DFT results

At the DFT-HSE06 level, Pb replacing Hf in monoclinic HfO$_2$ (space group P2$_1$/c, No. 14) (charge +1, spin 1/2, about C1 symmetry, nucleus: O with 2 Hf at 2.14 to 2.17 Å and 1 Pb at 2.35 Å, with the most spin) shows an oxygen-17 hyperfine interaction tensor eigenvalue closest to zero of 72.9 MHz, an intermediate-magnitude principal value of the ¹⁷O hyperfine tensor of 76.2 MHz, a ¹⁷O principal hyperfine coupling constant (largest in magnitude) of -280 MHz and a core-polarization contribution to the ¹⁷O isotropic hyperfine coupling constant of 102 MHz.